Li2InGaO4 in I-4, at 12 GPa / HSE / (V − V_0)/V_0 -10.61 %
InAl2PAs2 in I-4m2, No. 119, at 2 GPa / r²SCAN / (V − V_0)/V_0 -2.515 %
MgZn2O3 in I4/mmm, No. 139, at 4.5 GPa / r²SCAN / (V − V_0)/V_0 -2.288 %
Cs2PbF6 in P-3m1, No. 164, at 6 GPa / r²SCAN / (V − V_0)/V_0 -14.28 %
beta-KrF2 in P4_2/mnm, No. 136, at 1 GPa / r2SCAN+rVV10 (remark: doubtful) / (V − V_0)/V_0 -4.825 %
NaSc2BiO6 in R3, No. 146, at 16 GPa / HSE / (V − V_0)/V_0 -9.724 %
ZrMoSe3Te in P3m1, No. 156, at 4 GPa / r2SCAN+rVV10 / (V − V_0)/V_0 -8.121 %
LiBSe2 in I-42d, No. 122, at 4.5 GPa / r²SCAN / (V − V_0)/V_0 -6.526 %
SiSe2 in I-42d, No. 122, at 1.5 GPa / r²SCAN / (V − V_0)/V_0 -5.438 %
Sc2SbBi in P6_3/mmc, No. 194, at 2 GPa / r²SCAN / (V − V_0)/V_0 -2.804 %
RuCoPbO6 in P312, at 6 GPa / r²SCAN / (V − V_0)/V_0 -9.617 %
CoNiGe4 in R-3m, at 5 GPa / r²SCAN / (V − V_0)/V_0 -3.451 %